DFT-r2SCAN predicts that MgHg3Te4 in P-43m, no. 215 (remark: without LO-TO splitting) has a top optical phonon of 244 cm⁻¹.
PET-OMAD-S (machine-learned potential) predicts that In4GaAs3Sb2 in R3m, no. 160 ((11-20) biaxial strain, ε = +0.5%) (remark: without LO-TO splitting) has a top optical phonon of 215 cm⁻¹.
DFT-PBEsol predicts that ZrTiZn2Cu2In2 in P-4m2, no. 115 (remark: without LO-TO splitting) has a top optical phonon of 238 cm⁻¹.
PET-MAD-S 1.6 (machine-learned potential) gives BaMgPt2Si in I-4m2, no. 119 (remark: without LO-TO splitting) a top optical phonon of 293 cm⁻¹.
DFT-PBEsol predicts that Cu4S3O in I-42m, no. 121 (remark: without LO-TO splitting) has a top optical phonon of 398 cm⁻¹.
DFT-HSE06 gives KNaCu2Se2 in P-3m1, no. 164 ((0001) biaxial strain, ε = -2%) (remark: without LO-TO splitting) a top optical phonon of 221 cm⁻¹.
DFT-r2SCAN predicts that CsBiSTe in R3m, no. 160 (remark: without LO-TO splitting) has a top optical phonon of 204 cm⁻¹.
DFT-PBEsol predicts that Ba2Ca2Au4As3P in Cm, no. 8 (at 1 GPa) (remark: without LO-TO splitting) has a top optical phonon of 276 cm⁻¹.
DFT-PBEsol predicts that In2Te5 in I4/m, no. 87 (remark: without LO-TO splitting) has a top optical phonon of 187 cm⁻¹.
DFT-PBEsol gives Li2RbPS4 in I-42m (remark: without LO-TO splitting) a top optical phonon of 532 cm⁻¹.
DFT-r2SCAN predicts that In2BiSbO8 in Immm, no. 71 (remark: without LO-TO splitting) has a top optical phonon of 727 cm⁻¹.
WC gives CdZn3S3Se in Pmm2, no. 25 (remark: without LO-TO splitting) a top optical phonon of 335 cm⁻¹.